{"compound": "H-free a-SiO_xC_y with 9 at.% C (cell composition Si42C10O64)", "system": "one Kr atom, at one cell's bottleneck, in a ring of 7 Si and 7 O atoms, centred 2.28 Å from the nearest atom of the undisturbed glass, closest contact Kr to O 2.65 Å", "method": "r²SCAN on r²SCAN+rVV10 geometries", "remark": "not checked against measurements; the glass is a bond-switching model", "permeation activation energy E_P (maximum along the most favorable pathway through the glass, measured from the free gas) [eV]": 1.91, "migration barrier from the lowest-energy site to the highest saddle point on the most favorable path through the glass [eV]": 2.00}
{"compound": "amorphous WO3 with an OH density of 4.1 nm⁻², as a model of native W oxide", "system": "aniline adsorbed, 1.46 nm² cell", "method": "optB88-vdW//r²SCAN+rVV10", "remark": "not checked against measurements; one patch of a glass that a learned potential made", "energy of molecular adsorption, with negative values meaning bound [eV]": -1.18}
{"compound": "α-quartz silica", "system": "oxygen monovacancy complexed with an oxygen monovacancy, charge +1, spin 1/2, about C1 symmetry, nucleus: Si with 3 O at 1.62 to 1.64 Å and 1 Si at 2.41 Å, 2.41 Å from the atom with the most spin", "method": "r²SCAN on HSE06 geometries", "remark": "this charge is never the stable one; the isotropic part lacks core polarization", "isotropic hyperfine constant a(²⁹Si) [MHz]": -283, "anisotropic part b of the silicon-29 hyperfine interaction (where A∥ = a + 2b) [MHz]": -13.5}
{"compound": "a 4-layer stack of InSe in AbbA CaaC AbbA BccB stacking", "system": "sites lettered from the bottom, anions in capitals", "method": "rev-vdW-DF2", "remark": "not checked against measurements", "vertical distance between the adjacent surface atomic planes of layers 1 and 2, counted from the bottom [Å]": 3.014, "vertical distance between the adjacent surface atomic planes of layers 2 and 3, counted from the bottom [Å]": 3.008, "vertical distance between the adjacent surface atomic planes of layers 3 and 4, counted from the bottom [Å]": 3.012}
{"compound": "surface reaction Me-amd(ads) + CH3OH(ads) → HMe-amd(ads) + CH3O(ads) on Ru(10-15)", "system": "HMe-amd: N,N'-dimethylacetamidine, Me-amd: N,N'-dimethylacetamidinate", "method": "optB88-vdW//rev-vdW-DF2", "remark": "the same calculation in rev-vdW-DF2 missed its lab check; no saddle, as the path falls straight to the products", "top of the proposed energy profile, referenced to the individually adsorbed reactants [eV]": 0.37}
{"compound": "In-Ga-O in the amorphous phase (In:Ga at. ratio 2:1)", "system": "O atom (bonded to 1 In and 2 Ga at 1.85 to 2.12 Å), defect-free, quenched sample 1", "method": "HSE06 on r²SCAN geometries", "remark": "such values missed their lab check; a learned potential made the glass", "electric quadrupole coupling constant C_Q of the O-17 nucleus [MHz]": 6.22}
{"compound": "bcc-Mo(110)/IrAl(110) (CsCl structure) heterointerface", "system": "listed from the bottom up, matched at 4:2 surface cells, strained by up to 2.6%, close-packed rows parallel", "method": "r2SCAN meta-GGA", "remark": "an idealized interface", "interlayer distance, lower Mo to upper IrAl [Å]": 2.25, "shortest cross-interface Mo-Al distance, bottom Mo to top IrAl [Å]": 2.73, "shortest cross-interface Mo-Ir distance, bottom Mo to top IrAl [Å]": 2.73}
{"compound": "glassy InGaZnO4", "system": "H atom (neighbours Zn at 1.57 Å (which has 2 O), Zn at 1.82 Å (4 O); nearest O at 2.77 and 2.91 Å) at an O vacancy holding one H (charge +1; as H on metal; the missing O was bonded to 1 Ga and 2 Zn; nearest metals Zn at 1.8 Å, Zn at 2.6 Å, Ga at 3.5 Å, Zn at 3.6 Å and Zn at 3.6 Å)", "method": "LAK on r²SCAN geometries", "remark": "such values missed their lab check, which had only other elements; a learned potential made the glass; includes a lasting rearrangement of the glass", "nuclear quadrupole coupling constant C_Q of ²H [MHz]": 0.072, "quadrupole asymmetry parameter η": 0.35}
{"compound": "Si(100)-(2×1):H with one H per dimer Si", "system": "ordered monolayer of the alkene C12H7F17 (Si-H* + R-CH=CH2 → Si-CH2CH2R*, R = 1H,1H,2H,2H-perfluorodecyl), 2.26 molecules per nm², 2 per cell", "method": "rev-vdW-DF2", "remark": "not checked against measurements", "reaction energy per molecule relative to the uncoated surface and gas-phase molecules (negative = favorable) [eV]": -2.09, "grafting energy per unit area from the vapour onto the ungrafted surface (negative = favourable) [eV/nm²]": -4.7}
{"compound": "NH2/NH-terminated β-Si3N4(0001) (6.0 and 6.0 nm⁻², respectively)", "system": "reaction N-SiH2(NEt2)* + NH2 → N-SiH(NEt2)* + NH3 (hydrogen abstraction by a radical; following N-H* + SiH2(NEt2)2 → N-SiH2(NEt2)* + HNEt2; the grafted Si is bonded to one NH of the surface), 1.50 nm² cell", "method": "transition-state theory on HSE06-D3(BJ)//r²SCAN+rVV10 with a CCSD(T) cluster correction", "remark": "not checked against measurements", "log_10 r for barrier crossing from the gas phase (r in s⁻¹ per unoccupied site, p = 1 Torr, T = 100 °C)": 3.0, "log_10 r for barrier crossing from the gas phase (r in s⁻¹ per unoccupied site, p = 1 Torr, T = 200 °C)": 3.1, "log_10 r for barrier crossing from the gas phase (r in s⁻¹ per unoccupied site, p = 1 Torr, T = 300 °C)": 3.2, "log_10 r for barrier crossing from the gas phase (r in s⁻¹ per unoccupied site, p = 1 Torr, T = 400 °C)": 3.2, "log10 of the first-order rate constant in s⁻¹ for barrier crossing from the adsorbed state at 100 °C": 9.3, "log10 of the first-order rate constant in s⁻¹ for barrier crossing from the adsorbed state at 200 °C": 9.7}
{"compound": "silver", "space_group": "No. 225", "system": "slip by 1/6[11-2] on (111), under 2% compressive biaxial strain in the plane", "method": "r2SCAN meta-GGA", "slip vector magnitude [Å]": 1.642}
{"compound": "bimolecular gas-phase exchange InCl3 + Zn(C2H5)2 → In(C2H5)Cl2 + Zn(C2H5)Cl", "method": "ωB97X-D3(BJ)", "298 K reaction entropy at 1 bar [J/(mol K)]": 9.8, "zero-point vibrational energy contribution to the heat of reaction [kJ mol⁻¹]": 2.4}